First-principles data

When an In atom (bonded to 4 O; 3.96 Å from the defect) at an O vacancy holding two H (charge 0; as two H on metals; the missing O was bonded to 4 Zn; nearest metals Zn at 1.8 Å, Zn at 2.1 Å, Zn at 2.4 Å, Zn at 2.8 Å and Ga at 3.4 Å) in amorphous oxide with a metal composition of In:Ga:Zn = 1:3:6 is calculated with DFT-r2SCAN (remark: such values missed their lab check, which had only other elements; a learned potential made the glass), the nuclear quadrupole interaction constant C_Q(¹¹⁵In) is -279 MHz and the electric-field-gradient (EFG) asymmetry η is 0.72.
When SiH2CH3 adsorbed on Si-terminated PtSi(011) (axes b < a < c) precovered with 15.8 Si per nm² (1.58 nm² cell) is calculated with rev-vdW-DF2 (remark: the surface itself rearranges; the layer rearranges into a lower form than its reference; the search may have missed a lower arrangement of the layer), the shortest Si_ads–Si_surf distance is 2.36 Å, the carbon–hydrogen bond length in the adsorbate is 1.10 Å, the carbon–silicon bond length in the adsorbate is 1.88 Å and the silicon–hydrogen bond length in the adsorbate is 1.50 Å.
When an Al vacancy near the interface of pseudomorphic Al0.5Ga0.5N on GaN(0001) (1.6 Å into the Al0.5Ga0.5N from interface 1, the Ga face, (0001), of GaN against Al0.5Ga0.5N, at a site bonded to 4 N) is calculated with DFT-HSE06 (remark: one site in one model), the net spin polarization N↑ − N↓ in charge state 0 is 3 Bohr magnetons, the d(N–N), shortest across the vacancy in the 0 charge state is 3.41 Å and the largest local magnetic moment by Hirshfeld analysis, on N, charge state 0 is 0.63 Bohr magnetons.
We ran DFT-HSE06 on InAu2Lu2 (space group P4/mbm) (remark: not checked against measurements; the lattice has imaginary phonons at 295 K in one or more functionals) and found that its spin-summed Fermi surface area is 18.7 Å⁻², its vF (Fermi-surface average) is 7.09 ×10⁵ m/s and its g(EF), electronic density of states per atom at the Fermi level is 0.421 states/(eV atom).
We ran DFT-HSE06 on a single Ti atom adsorbed on a free-standing 2H-WSe2 monolayer at +4% biaxial strain (remark: the same atoms are lower as another defect; such sites, shapes and spins missed their lab check) and found that its net magnetic moment from spin at q = +2 is 2 Bohr magnetons, its nearest-neighbour Ti–Se distance in charge state +2 is 2.56 Å, its perpendicular height of the Ti atom above the sheet's outermost atomic plane for q = +2 is 1.54 Å, its q_Bader(Ti), charge state +2 is 1.34 e, its net magnetic moment from spin at q = +1 is 3 Bohr magnetons and its nearest-neighbour Ti–Se distance in charge state +1 is 2.58 Å.
We ran LAK on r²SCAN geometries on InSb (F-43m) with Mg on 6.25% of the In sites (9.0×10²⁰ cm⁻³) (periodic array of neutral dopants, at the undoped r2SCAN+rVV10 lattice, no spin-orbit coupling) (remark: not checked against measurements) and found that its free-hole count per dopant is 1.
When the 6-cation-layer brookite TiO2(010) slab in vacuum (indexed on a 9.2 × 5.4 × 5.1 Å cell, with 2 HF taken up on each face per 47 Å² cell) is calculated with PBEsol on r²SCAN+rVV10 geometries (remark: not checked against measurements; sensitive to the arrangement of H), the magnitude of the vacuum potential step across the slab is 0.38 eV.
When the intermediate (IM) on the aqueous-phase pathway for Sn–O bond breaking by HF in the Sn(OH)F2-OSn(OH)3 cluster model of SnO2 (3 further explicit waters, etchant at 1 mol/L, a path on which the metal first binds the new group; at this point: with the bond whole and a new group other than water on the metal) is calculated with B3LYP-D4/C-PCM, the length of the Sn–O bond to the leaving group is 2.108 Å.